Calculations on a free-standing (001) slab of antipolar orthorhombic (Pbca) ZrO$_2$ with 6 cation layers (indexed on a 10.1 × 5.3 × 5.1 Å cell, bare, doped with 1 Si for Zr per 53 Å² cell, dopants in the outermost cation layer) with r²SCAN+rVV10 (remark: not checked against measurements) yield a mean effective coordination number of Si of 3.9, a mean bond length of Si of 1.632 Å, a mean Bader charge of Si of 3.21 e and a mean change in the bond vectors far from the dopants of 0.02 Å.